Relaxed structures from a DFT study of S on Sb's site at the Ga core of the 30° Shockley partial in GaSb (F-43m)

They can include metastable forms and reference structures, such as a clean host or a free molecule. Learned potentials proposed many of the starting structures, and made any amorphous part.

The defect in the dipole's cell (Ga288SSb287, charge +1), relaxed in r2SCAN:
576
Lattice="23.1983 -21.2788 1.0439 21.9976 21.2788 -0.9209 0 0 17.3492" pbc="T T T"
Sb 13.518 10.184 -0.388
Ga 31.076 11.061 -0.315
Sb 18.604 6.641 -0.198
Sb 26.128 6.624 -0.168
Ga 21.116 7.511 -0.165
Ga 28.622 7.504 -0.227
Sb 21.088 10.166 -0.177
Sb 28.593 10.155 -0.229
Ga 23.595 11.045 -0.172
Ga 16.042 11.057 -0.248
Sb 16.075 13.727 -0.218
Ga 26.097 14.586 -0.165
Ga 18.671 3.987 -0.127
Ga 26.198 3.972 -0.111
Sb 23.596 13.702 -0.133
Ga 18.604 14.587 -0.142
Sb 18.672 17.243 -0.052
Sb 26.123 17.242 -0.083
Ga 23.83 0.432 0.049
Ga 21.193 18.148 -0.025
Sb 14.019 -0.483 0.149
Ga 16.462 0.45 0.058
Ga 14.038 -3.146 0.305
Ga 29.062 -3.093 0.262
Sb 31.712 -7.473 0.432
Sb 34.248 -3.805 0.433
Ga 11.612 -6.83 0.501
Ga 34.241 -6.525 0.535
Sb 11.63 -4.216 0.509
Sb 9.081 -7.586 0.64
Ga 6.611 -3.133 0.773
Sb 6.649 -0.455 0.935
Ga 36.804 -2.943 0.957
Ga 4.213 0.481 1.049
Sb 44.612 -0.465 1.185
Ga 42.148 0.451 1.241
Sb 4.568 3.122 1.308
Ga 7.125 3.99 1.376
S 37.05 -0.389 1.458
Sb 7.182 6.653 1.48
Ga 37.317 4.098 1.622
Sb 37.356 6.722 1.657
Ga 9.719 7.504 1.691
Sb 12.36 3.045 1.831
Sb 34.865 3.193 1.786
Ga 32.36 7.56 1.794
Sb 32.344 10.198 1.825
Ga 12.258 11.102 1.751
Ga 14.866 3.977 1.948
Sb 14.811 6.638 1.862
Sb 29.885 6.636 1.932
Sb 17.311 10.183 1.934
Ga 27.342 11.036 1.949
Sb 10.367 -0.676 2.004
Ga 29.941 3.983 1.997
Sb 22.373 6.625 2.013
Ga 17.328 7.521 1.956
Ga 24.874 7.505 2.003
Sb 24.843 10.158 1.993
Ga 19.83 11.05 1.99
Sb 19.846 13.708 2.032
Sb 27.334 13.687 1.985
Ga 22.356 14.594 2.048
Sb 32.591 -0.444 2.097
Sb 19.941 3.094 2.066
Sb 27.46 3.089 2.06
Ga 22.443 3.972 2.075
Sb 22.407 17.251 2.14
Ga 24.913 18.15 2.114
Sb 25.134 -0.454 2.209
Ga 20.097 0.445 2.241
Ga 27.625 0.437 2.163
Sb 17.61 -0.449 2.288
Ga 12.735 0.437 2.262
Sb 20.275 -18.169 2.384
Ga 22.777 -17.261 2.35
Sb 22.836 -14.608 2.431
Ga 25.348 -13.722 2.442
Ga 22.832 -6.639 2.44
Sb 22.771 -3.985 2.37
Ga 17.755 -3.103 2.395
Ga 25.273 -3.105 2.374
Ga 17.857 -13.703 2.494
Sb 17.857 -11.056 2.52
Sb 25.372 -11.064 2.473
Ga 20.355 -10.175 2.473
Ga 27.887 -10.183 2.52
Sb 20.331 -7.522 2.456
Sb 27.882 -7.524 2.492
Ga 15.316 -6.663 2.537
Sb 15.274 -4.009 2.483
Sb 30.352 -3.977 2.474
Ga 32.86 -3.061 2.542
Ga 30.398 -6.637 2.575
Ga 10.339 -3.266 2.616
Sb 32.944 -11.09 2.685
Ga 12.85 -10.224 2.661
Sb 12.837 -7.582 2.694
Sb 35.476 -7.49 2.739
Ga 34.872 0.712 2.711
Ga 7.828 -6.717 2.827
Sb 7.843 -4.074 2.888
Ga 37.997 -6.621 2.958
Ga 8.11 0.451 2.995
Sb 38.076 -3.934 3.088
Ga 40.638 -3.126 3.166
Sb 3.05 -0.46 3.223
Ga 0.579 0.458 3.291
Sb 40.857 -0.469 3.357
Ga 38.381 0.396 3.445
Sb 8.432 3.068 3.531
Sb 38.524 3.086 3.713
Ga 10.999 3.886 3.923
Sb 10.995 6.578 3.893
Ga 36.109 7.559 3.851
Sb 13.516 10.188 3.95
Ga 33.631 4.135 3.955
Sb 33.597 6.749 3.963
Ga 13.515 7.505 4.003
Ga 31.095 11.05 4.019
Sb 31.207 3.091 4.146
Sb 18.596 6.635 4.141
Ga 28.633 7.517 4.107
Sb 28.599 10.167 4.107
Ga 16.033 11.082 4.081
Sb 16.05 13.759 4.11
Sb 16.15 3.092 4.161
Ga 18.664 3.977 4.214
Ga 26.202 3.971 4.224
Sb 26.14 6.625 4.167
Ga 21.109 7.509 4.174
Sb 21.087 10.166 4.16
Ga 23.595 11.048 4.165
Sb 23.606 13.706 4.204
Ga 18.584 14.6 4.197
Ga 26.11 14.593 4.172
Ga 31.318 0.416 4.277
Sb 23.712 3.087 4.253
Sb 18.644 17.258 4.302
Sb 26.159 17.253 4.251
Ga 21.162 18.155 4.318
Sb 28.84 -0.452 4.371
Sb 21.395 -0.449 4.395
Ga 16.293 0.446 4.427
Ga 23.881 0.437 4.37
Sb 24.001 -18.16 4.514
Ga 26.524 -17.26 4.529
Ga 21.51 -3.101 4.529
Sb 13.791 -0.477 4.544
Ga 19.024 -17.281 4.566
Sb 19.081 -14.621 4.643
Sb 26.596 -14.604 4.615
Ga 21.583 -13.727 4.608
Sb 21.6 -11.068 4.639
Ga 24.107 -10.183 4.638
Sb 24.091 -7.526 4.618
Ga 19.077 -6.645 4.627
Ga 26.603 -6.648 4.645
Sb 19.019 -3.992 4.562
Sb 26.548 -3.992 4.565
Ga 14.011 -3.127 4.646
Ga 29.054 -3.097 4.607
Ga 29.12 -13.725 4.682
Sb 29.156 -11.06 4.703
Ga 16.606 -10.184 4.701
Sb 16.584 -7.535 4.691
Sb 14.119 -11.088 4.797
Ga 31.682 -10.181 4.827
Sb 31.696 -7.503 4.771
Ga 11.549 -6.655 4.848
Sb 34.242 -3.891 4.775
Ga 34.216 -6.576 4.876
Sb 11.525 -3.985 4.862
Sb 9.075 -7.581 4.978
Ga 6.671 -3.146 5.105
Sb 6.913 -0.479 5.212
Ga 34.928 0.678 5.24
Ga 36.801 -3.099 5.27
Ga 4.413 0.453 5.341
Sb 44.477 -0.453 5.541
Ga 41.991 0.459 5.622
Sb 4.594 3.11 5.635
Sb 37.208 -0.487 5.673
Ga 7.137 3.98 5.696
Sb 7.191 6.644 5.805
Ga 37.343 4.05 5.921
Sb 37.368 6.689 5.99
Ga 9.723 7.498 6.023
Sb 34.873 3.193 6.065
Ga 12.254 11.096 6.093
Sb 12.32 3.027 6.189
Sb 14.797 6.623 6.204
Ga 32.36 7.555 6.169
Sb 32.345 10.195 6.178
Ga 14.846 3.955 6.293
Ga 29.938 3.984 6.298
Sb 22.376 6.626 6.348
Sb 29.882 6.636 6.269
Ga 17.316 7.518 6.289
Ga 24.877 7.503 6.335
Sb 17.302 10.184 6.262
Sb 24.841 10.156 6.329
Ga 19.824 11.049 6.323
Ga 27.34 11.032 6.288
Sb 27.327 13.681 6.329
Sb 32.746 -0.392 6.403
Sb 19.946 3.095 6.401
Sb 27.458 3.087 6.398
Ga 22.446 3.973 6.41
Sb 19.842 13.708 6.36
Ga 22.354 14.597 6.377
Ga 24.917 18.158 6.436
Ga 20.123 0.445 6.536
Ga 27.594 0.435 6.533
Sb 22.41 17.255 6.463
Sb 17.643 -0.454 6.558
Sb 25.111 -0.456 6.567
Sb 20.24 -18.162 6.729
Ga 22.754 -17.264 6.691
Sb 22.769 -3.987 6.712
Ga 17.757 -3.107 6.719
Ga 25.27 -3.107 6.713
Sb 22.826 -14.609 6.771
Ga 17.858 -13.707 6.827
Ga 25.338 -13.716 6.782
Sb 25.369 -11.059 6.811
Ga 20.355 -10.176 6.813
Sb 20.329 -7.523 6.799
Sb 27.887 -7.517 6.83
Ga 22.83 -6.641 6.781
Sb 15.277 -4.014 6.802
Sb 30.375 -3.959 6.809
Ga 12.567 0.421 6.763
Sb 17.857 -11.059 6.861
Ga 27.887 -10.179 6.86
Ga 15.322 -6.667 6.862
Ga 30.405 -6.625 6.911
Ga 32.89 -3.026 6.86
Sb 32.942 -11.1 7.023
Ga 12.85 -10.227 6.964
Sb 12.84 -7.588 6.96
Sb 35.47 -7.503 7.087
Ga 10.309 -3.263 7.141
Ga 7.822 -6.729 7.17
Ga 37.998 -6.651 7.338
Sb 7.819 -4.089 7.261
Sb 38.044 -3.988 7.457
Ga 40.589 -3.12 7.524
Sb 3.085 -0.45 7.477
Ga 7.935 0.476 7.501
Ga 0.604 0.459 7.56
Sb 10.288 -0.67 7.752
Sb 40.775 -0.458 7.804
Sb 8.391 3.089 7.889
Ga 38.304 0.486 7.959
Sb 38.512 3.142 8.091
Sb 10.983 6.582 8.236
Ga 36.113 7.557 8.182
Ga 10.975 3.895 8.274
Ga 33.638 4 8.295
Sb 33.63 6.656 8.297
Ga 13.508 7.503 8.344
Sb 13.515 10.181 8.289
Ga 28.625 7.503 8.446
Sb 28.594 10.153 8.444
Ga 16.04 11.056 8.428
Ga 31.079 11.056 8.354
Sb 16.168 3.09 8.496
Sb 31.172 3.118 8.477
Ga 18.669 3.991 8.546
Sb 18.601 6.648 8.475
Sb 26.13 6.622 8.505
Ga 21.114 7.514 8.509
Sb 21.084 10.169 8.496
Ga 23.592 11.048 8.501
Sb 16.068 13.721 8.46
Sb 23.591 13.705 8.54
Ga 18.593 14.594 8.533
Ga 26.093 14.588 8.509
Ga 31.408 0.478 8.551
Sb 23.708 3.084 8.591
Ga 26.2 3.97 8.561
Sb 26.12 17.244 8.59
Sb 18.658 17.252 8.626
Sb 21.344 -0.449 8.742
Sb 28.917 -0.448 8.681
Ga 23.835 0.432 8.716
Ga 16.461 0.451 8.733
Ga 21.18 18.154 8.651
Sb 24.003 -18.161 8.841
Sb 14.018 -0.483 8.825
Ga 19.017 -17.262 8.921
Ga 26.528 -17.264 8.853
Sb 26.598 -14.608 8.943
Ga 21.583 -13.721 8.949
Sb 19.005 -3.989 8.901
Sb 26.554 -3.986 8.9
Ga 21.498 -3.101 8.866
Ga 29.063 -3.097 8.939
Sb 19.08 -14.607 8.987
Ga 29.126 -13.737 9.012
Sb 21.604 -11.065 8.977
Sb 29.156 -11.069 9.039
Ga 16.596 -10.188 9.039
Ga 24.11 -10.179 8.977
Sb 16.569 -7.536 9.031
Sb 24.097 -7.523 8.955
Ga 19.063 -6.643 8.966
Ga 26.607 -6.642 8.982
Ga 14.038 -3.146 8.98
Sb 14.1 -11.073 9.132
Sb 31.69 -7.504 9.11
Sb 34.226 -3.88 9.115
Ga 31.679 -10.183 9.163
Ga 11.613 -6.832 9.178
Ga 34.207 -6.567 9.214
Sb 11.63 -4.218 9.185
Sb 9.082 -7.59 9.312
Ga 6.609 -3.133 9.447
Ga 36.768 -3.038 9.619
Sb 6.639 -0.454 9.608
Ga 4.199 0.48 9.721
Sb 44.588 -0.459 9.865
Ga 42.116 0.453 9.935
Sb 4.561 3.12 9.982
Sb 36.945 -0.396 10.107
Ga 7.119 3.988 10.051
Sb 7.178 6.65 10.155
Ga 37.312 4.052 10.303
Sb 37.358 6.689 10.336
Ga 9.715 7.5 10.368
Ga 12.254 11.097 10.43
Sb 12.359 3.045 10.506
Sb 34.83 3.212 10.497
Sb 14.81 6.639 10.538
Ga 32.362 7.561 10.465
Sb 32.345 10.198 10.496
Ga 14.866 3.978 10.624
Sb 29.887 6.635 10.605
Ga 17.327 7.524 10.632
Sb 17.308 10.186 10.613
Ga 27.342 11.035 10.621
Sb 10.364 -0.676 10.678
Sb 19.941 3.095 10.738
Sb 27.46 3.088 10.733
Ga 22.444 3.972 10.747
Ga 29.941 3.982 10.671
Sb 22.374 6.625 10.686
Ga 24.875 7.504 10.675
Sb 24.843 10.157 10.665
Ga 19.828 11.053 10.664
Sb 19.842 13.711 10.704
Sb 27.333 13.686 10.656
Ga 22.352 14.596 10.722
Sb 32.522 -0.436 10.801
Ga 27.619 0.436 10.831
Sb 22.404 17.254 10.812
Ga 24.91 18.152 10.788
Sb 25.13 -0.454 10.879
Ga 12.733 0.437 10.937
Ga 20.1 0.445 10.913
Ga 22.765 -17.264 11.027
Sb 22.77 -3.986 11.044
Ga 25.272 -3.105 11.047
Sb 17.612 -0.449 10.961
Sb 20.259 -18.163 11.063
Sb 22.833 -14.61 11.106
Ga 25.344 -13.724 11.117
Sb 25.368 -11.066 11.148
Ga 20.353 -10.176 11.149
Sb 20.33 -7.524 11.131
Ga 22.831 -6.64 11.115
Ga 17.756 -3.103 11.069
Ga 17.85 -13.708 11.172
Sb 17.855 -11.06 11.197
Ga 27.884 -10.187 11.195
Sb 27.876 -7.528 11.168
Ga 15.317 -6.665 11.211
Sb 15.275 -4.01 11.157
Sb 30.349 -3.98 11.152
Ga 32.855 -3.052 11.205
Ga 12.855 -10.231 11.338
Ga 30.39 -6.64 11.25
Ga 10.338 -3.266 11.289
Ga 34.811 0.702 11.338
Sb 32.94 -11.098 11.361
Sb 12.839 -7.588 11.369
Sb 35.475 -7.5 11.417
Ga 7.828 -6.72 11.498
Sb 7.843 -4.076 11.56
Ga 38.006 -6.651 11.662
Ga 8.106 0.452 11.666
Sb 38.062 -3.988 11.76
Ga 40.613 -3.131 11.848
Sb 3.04 -0.459 11.9
Ga 0.565 0.457 11.971
Sb 40.879 -0.477 12.089
Ga 38.42 0.398 12.237
Sb 8.431 3.068 12.205
Sb 38.535 3.085 12.42
Ga 36.116 7.544 12.53
Ga 10.998 3.885 12.598
Ga 33.615 4.176 12.645
Sb 10.995 6.578 12.569
Sb 33.589 6.779 12.649
Sb 13.517 10.187 12.628
Ga 13.515 7.505 12.681
Ga 31.096 11.048 12.692
Sb 16.151 3.091 12.835
Sb 31.201 3.096 12.823
Sb 18.598 6.634 12.815
Sb 26.141 6.625 12.84
Ga 21.111 7.508 12.848
Ga 28.634 7.517 12.78
Sb 21.088 10.165 12.832
Sb 28.599 10.166 12.78
Ga 23.596 11.047 12.838
Ga 16.037 11.074 12.772
Sb 16.057 13.747 12.808
Ga 26.111 14.592 12.845
Sb 23.712 3.087 12.927
Ga 18.665 3.976 12.888
Ga 26.202 3.97 12.898
Sb 23.607 13.705 12.875
Ga 18.588 14.594 12.877
Sb 26.159 17.251 12.923
Ga 23.882 0.437 13.044
Ga 31.26 0.418 12.965
Sb 18.649 17.251 12.97
Ga 21.166 18.154 12.996
Sb 28.798 -0.455 13.056
Sb 21.395 -0.449 13.069
Ga 16.294 0.445 13.101
Sb 23.994 -18.16 13.19
Ga 26.518 -17.261 13.204
Sb 19.019 -3.993 13.236
Sb 26.542 -3.995 13.241
Ga 21.51 -3.101 13.203
Sb 13.792 -0.477 13.218
Ga 19.019 -17.27 13.252
Sb 19.084 -14.614 13.322
Sb 26.594 -14.604 13.29
Ga 21.584 -13.723 13.284
Sb 21.6 -11.067 13.315
Ga 24.106 -10.182 13.313
Sb 24.089 -7.527 13.294
Ga 19.077 -6.646 13.302
Ga 26.599 -6.649 13.321
Ga 14.011 -3.127 13.32
Ga 29.047 -3.097 13.28
Ga 29.119 -13.724 13.357
Sb 29.156 -11.06 13.379
Ga 16.607 -10.185 13.377
Sb 16.585 -7.536 13.366
Sb 31.696 -7.501 13.445
Sb 34.239 -3.879 13.445
Sb 14.124 -11.099 13.474
Ga 31.681 -10.178 13.501
Ga 11.549 -6.656 13.52
Ga 34.214 -6.564 13.543
Sb 11.524 -3.985 13.535
Sb 9.075 -7.581 13.651
Ga 6.671 -3.147 13.777
Ga 36.8 -3.073 13.926
Sb 6.916 -0.48 13.885
Ga 34.879 0.705 13.852
Ga 4.417 0.453 14.012
Sb 44.493 -0.457 14.244
Ga 42.009 0.453 14.32
Sb 4.596 3.111 14.308
Sb 37.139 -0.465 14.445
Ga 7.139 3.983 14.369
Sb 7.193 6.649 14.479
Ga 37.339 4.031 14.613
Sb 34.86 3.202 14.734
Sb 37.371 6.675 14.678
Ga 9.725 7.504 14.698
Ga 12.258 11.107 14.768
Sb 12.321 3.026 14.863
Sb 14.799 6.621 14.88
Sb 29.879 6.64 14.946
Ga 32.353 7.57 14.854
Sb 17.308 10.174 14.944
Sb 32.341 10.206 14.859
Ga 14.847 3.953 14.968
Ga 29.933 3.987 14.971
Sb 22.377 6.625 15.022
Ga 17.319 7.51 14.968
Ga 24.878 7.503 15.008
Sb 24.842 10.155 15.002
Ga 19.829 11.043 14.999
Ga 27.341 11.031 14.962
Sb 19.85 13.702 15.035
Sb 27.328 13.681 15.002
Sb 32.724 -0.367 15.066
Sb 19.947 3.094 15.075
Sb 27.453 3.089 15.076
Ga 22.447 3.972 15.085
Ga 22.361 14.591 15.053
Sb 22.418 17.249 15.135
Ga 24.924 18.156 15.111
Sb 17.645 -0.454 15.233
Ga 20.124 0.444 15.211
Ga 27.578 0.437 15.222
Sb 25.099 -0.456 15.251
Sb 20.24 -18.166 15.408
Ga 22.754 -17.264 15.372
Sb 22.826 -14.609 15.447
Sb 22.766 -3.988 15.387
Ga 17.758 -3.107 15.394
Ga 25.267 -3.107 15.389
Ga 12.569 0.42 15.437
Ga 17.856 -13.709 15.505
Ga 25.339 -13.715 15.458
Sb 17.856 -11.061 15.538
Sb 25.371 -11.058 15.486
Ga 20.353 -10.177 15.49
Ga 27.889 -10.175 15.535
Sb 20.327 -7.525 15.475
Sb 27.889 -7.514 15.505
Ga 15.322 -6.666 15.536
Ga 22.828 -6.642 15.457
Sb 15.277 -4.013 15.476
Sb 30.374 -3.953 15.482
Ga 32.88 -2.993 15.514
Ga 12.85 -10.225 15.634
Sb 12.84 -7.586 15.632
Ga 30.408 -6.617 15.583
Sb 32.946 -11.091 15.696
Sb 35.476 -7.485 15.756
Ga 7.823 -6.729 15.844
Ga 10.309 -3.262 15.814
Sb 7.82 -4.089 15.935
Ga 37.998 -6.627 16.026
Sb 38.055 -3.939 16.124
Ga 40.613 -3.125 16.196
Sb 3.108 -0.453 16.155
Ga 0.635 0.459 16.239
Ga 7.938 0.477 16.174
Sb 10.29 -0.669 16.427
Sb 40.758 -0.468 16.506
Sb 8.394 3.09 16.562
Ga 38.247 0.413 16.754
Sb 38.483 3.093 16.803
Ga 36.106 7.568 16.849
Ga 10.977 3.896 16.948
Sb 10.985 6.584 16.91
Ga 33.633 4.001 16.954
Sb 33.627 6.659 16.978
Ga 13.509 7.503 17.017
Ga 31.409 0.481 17.221
Sb 16.169 3.089 17.171
Sb 31.17 3.121 17.153
Sb 23.707 3.084 17.268
Sb 21.34 -0.449 17.421
Sb 28.919 -0.445 17.364
Sb 24.016 -18.159 17.515
Ga 26.538 -17.259 17.527
Ga 21.497 -3.101 17.542
Ga 19.002 -17.295 17.602
Sb 26.606 -14.601 17.617
Ga 21.575 -13.733 17.624
Sb 24.096 -7.526 17.63
Ga 19.063 -6.642 17.641
Sb 19.004 -3.988 17.576
Sb 26.553 -3.986 17.576
Sb 19.069 -14.63 17.662
Ga 29.134 -13.726 17.686
Sb 21.6 -11.073 17.652
Sb 29.168 -11.055 17.713
Ga 16.594 -10.185 17.713
Ga 24.107 -10.183 17.652
Sb 16.568 -7.534 17.706
Ga 26.607 -6.643 17.656
Sb 14.096 -11.064 17.805
Ga 31.694 -10.161 17.836
